formula & space group & case & method & remark & lowest optical phonon at the zone centre (negative if imaginary) [cm⁻¹] \\
\hline
In3Ga3S2Te4 & Cm & - & MACE-MPA-0+D3(BJ) (machine-learned potential) & - & 35.06 \\
neptunium & #129 & biaxially strained by +3.6% in the (001) plane & HSE & - & -27.36 \\
Sr2RuCuZn6 & C2/m & - & PET-MAD-S 1.6 (machine-learned potential) & - & 51.65 \\
Al$_{3}$Mo$_{2}$Cu & #123 & - & GGA-PBEsol & - & 95.11 \\
Ti5Ir3 & Im-3m & - & PET-OMat-S (machine-learned potential) & - & 106.3 \\
ordered Hg$_{0.5}$Zn$_{0.5}$S & #186 & - & PET-OMat-S (machine-learned potential) & - & 25.55 \\
NpB2Ge & R-3m & - & PET-OMat-S (machine-learned potential) & - & -116.8 \\
YCuGa & #12 & - & HSE & - & 75.30 \\
Au$_{4}$Si$_{2}$TeSe$_{5}$ & #8 & - & GGA-PBEsol & - & 25.10 \\
LiMnBi & P4/nmm & - & r²SCAN & not the ground state & 48.12 \\
C10H16N2O3S4 & C2/c & - & HSE06+D3(BJ) & - & 22.85 \\
SbCl5 & P21/c & at 3 GPa & rVV10 & - & 35.30 \\